Computed values

formula  symmetry  system  theory  remark  result
AlB5N6  P3m1  +2.25% biaxial strain in the (0001) plane, other dimensions held  r²SCAN  -  mean distance to the closest neighbouring atom 1.581 Å; shortest N–neighbor distance in the first coordination shell 1.532 Å; maximum first-shell N–neighbour separation r_max 1.652 Å
CoAl4  I4/mmm  +2.25% [110]/[001] shear strain  r²SCAN  -  mean distance to the closest neighbouring atom 2.565 Å; shortest Al–neighbor distance in the first coordination shell 2.440 Å; maximum first-shell Al–neighbour separation r_max 2.976 Å
BaSrPt2Ge6  Amm2  -1.5% axial strain along [001] at fixed cross-section  r²SCAN  -  mean distance to the closest neighbouring atom 2.671 Å; shortest Ge–neighbor distance in the first coordination shell 2.486 Å; maximum first-shell Ge–neighbour separation r_max 2.720 Å
WTiSi3C5  P3m1  -0.8% uniaxial strain along [11-20]  r²SCAN  doubtful: the cells may differ in a second way, such as a distortion that only some of them made, so their differences needn't come from the stated change  mean distance to the closest neighbouring atom 1.914 Å; shortest Ti–neighbor distance in the first coordination shell 1.975 Å; maximum first-shell Ti–neighbour separation r_max 2.122 Å; ⟨ε⊥⟩ 0.253 %
CdSc3N  Pm-3m  in the unit cell of MgSc3N  r²SCAN  -  mean distance to the closest neighbouring atom 2.443 Å; mean bond length between the Cd site and its 12 nearest neighbours 3.191 Å
Cd6SeTe5  P-4m2  in the unit cell of Hg6SeTe5  PBEsol  -  mean distance to the closest neighbouring atom 2.783 Å; mean bond length between the Cd site and its 4 nearest neighbours 2.794 Å
CsKCd2As2  P4mm  in the unit cell of RbKCd2As2  r²SCAN  -  mean distance to the closest neighbouring atom 3.026 Å; mean bond length between the Cs site and its 9 nearest neighbours 3.643 Å
LiThNSe  R-3m  +2.25% [11-20]/[1-100] shear strain  HSE06  -  mean distance to the closest neighbouring atom 2.413 Å; shortest Se–neighbor distance in the first coordination shell 2.486 Å; maximum first-shell Se–neighbour separation r_max 2.614 Å